{"formula": "an isolated pair of neutral Tc and Te atoms", "case": "lowest electronic state found", "xc": "scalar-relativistic r²SCAN", "energy of the second-lowest electron configuration found relative to the lowest at r = 1.4 Å [eV]": 0.50, "energy of the second-lowest electron configuration found relative to the lowest at r = 1.5 Å [eV]": 0.36, "energy of the second-lowest electron configuration found relative to the lowest at r = 1.6 Å [eV]": 0.41, "energy of the second-lowest electron configuration found relative to the lowest at r = 1.8 Å [eV]": 0.10, "energy of the second-lowest electron configuration found relative to the lowest at r = 2 Å [eV]": 0.49, "energy of the second-lowest electron configuration found relative to the lowest at r = 2.2 Å [eV]": 0.78}
{"formula": "two-atom system of uncharged H and Cs in free space", "case": "energetically most favorable electronic state identified", "xc": "scalar-relativistic r²SCAN", "energy of the second-lowest electron configuration found relative to the lowest at r = 0.05 Å [eV]": 0.32, "energy of the second-lowest electron configuration found relative to the lowest at r = 0.07 Å [eV]": 0.26, "energy of the second-lowest electron configuration found relative to the lowest at r = 0.1 Å [eV]": 0.26, "energy of the second-lowest electron configuration found relative to the lowest at r = 0.125 Å [eV]": 0.28, "energy of the second-lowest electron configuration found relative to the lowest at r = 0.15 Å [eV]": 0.23, "energy of the second-lowest electron configuration found relative to the lowest at r = 0.2 Å [eV]": 0.01}